DFT results

PBEsol+SOC gives nickel (Ni) [No. 225] a density of states within about 0.4 eV of the Fermi level of 1.506 states/eV per atom, a largest spin moment on one atom of 0.648 μB and a largest orbital moment on one atom, in size of 0.047 μB. As measured, it has an ordered moment of 0.6 μB (fcc, for Ni, 0 K, neutron diffraction). HSE06 predicts that Na₂K₂PoTe [No. 99] (1/1 SL) has a calculated band gap of 2.27 eV. MACE-MPA-0 (machine-learned potential) predicts that CuLiSrO₂ [No. 74] (1/1 SL) has a volume of 14.5 Å³/atom. LDA predicts that InFe₂ [No. 164] has an energy of formation of 0.21 eV/atom. Stillinger-Weber (force field) predicts that ordered ZnSe₀.₂₅Te₀.₇₅ [No. 160] has a shear modulus (Hill average) of 25.80 GPa, a Young's modulus (Hill average) of 68.27 GPa, an elastic constant C11 of 103.1 GPa, an elastic constant C12 of 49.37 GPa, an elastic constant C13 of 43.04 GPa and an elastic constant C33 of 101.3 GPa. PBEsol predicts that SrLiBiTe3 [P21/m] has an energy of formation of -0.87 eV/atom. SCAN predicts that ordered MoAs₀.₅P₀.₅ [No. 25] (1/1 SL) has an energy of formation of -0.45 eV/atom. rMGGAC gives Ga₂HgAgO₄ [No. 187] a calculated band gap of 0.00 eV.